DFT results

Task: estimate the PET-OMAD-S (machine-learned potential) result for the (110) Au4 Mg3 Zn1 surface (space group P4/mmm, No. 123) (4.6 Å film).
Answer: surface energy 0.85 J/m2

Q: What does r2SCAN give for the (001) Bi1 Lu1 O4 surface (space group P2/c, No. 13) (8.1 Å film) (remark: doubtful: it includes the strain energy of another functional's geometry)?
A: The surface energy is 1.19 J/m2.

Q: What does OFR2 give for the (101) Pd1 Zn2 Zr2 surface (space group P4/mbm, No. 127) (10.0 Å film) (remark: doubtful: it includes the strain energy of another functional's geometry)?
A: The surface energy is 1.81 J/m2.

Task: estimate the PET-OMat-S (machine-learned potential) result for the (110) Hf3 Te1 surface (space group I4̄, No. 82) (7.9 Å film).
Answer: surface energy 0.96 J/m2

Q: What does PET-MAD-S 1.6 (machine-learned potential) give for the (100) As1 Fr1 Na2 S4 surface (space group I4̄2m, No. 121) (3.6 Å film)?
A: The surface energy is 0.30 J/m2.

Q: What does PET-OMat-S (machine-learned potential) give for the (101̄0) Al1 Cu3 Nb2 surface (space group P6₃/mmc, No. 194) (4.3 Å film)?
A: The surface energy is 1.95 J/m2.

Task: estimate the r2SCAN result for the (112̄0) Cd3 Mg2 S1 Te4 surface (space group R3m, No. 160) (8.9 Å film).
Answer: surface energy 0.27 J/m2

Q: What does HSE06 give for the (112̄0) Cl6 Cs1 Sn1 Y1 surface (space group P312, No. 149) (14.3 Å film) (remark: doubtful: it includes the strain energy of another functional's geometry)?
A: The surface energy is 0.15 J/m2.

Q: What does vdW-DF3-opt2 give for the (010) surface of In3Ga2As4Sb (space group Cm) (4.2 Å film) (remark: doubtful: it includes the strain energy of another functional's geometry)?
A: The surface energy is 0.50 J/m2.

Task: estimate the MACE-MPA-0 (machine-learned potential) result for the (101̄1) Be2 Mg1 N2 surface (space group P3̄m1, No. 164) (11.4 Å film).
Answer: surface energy 1.42 J/m2

Q: What does HSE06 give for the (100) Ag1 Li1 Mo1 O4 surface (space group I4̄, No. 82) (7.6 Å film)?
A: The surface energy is 0.24 J/m2.

Measurements on Se1 Zn1 (F-43m) find a surface energy of 0.6 J/m² ((110) face, fracture energy, fracture experiments).
Q: What does r2SCAN give for the (112̄0) Se1 Zn1 surface (space group R3m, No. 160) (8.0 Å film)?
A: The surface energy is 0.38 J/m2.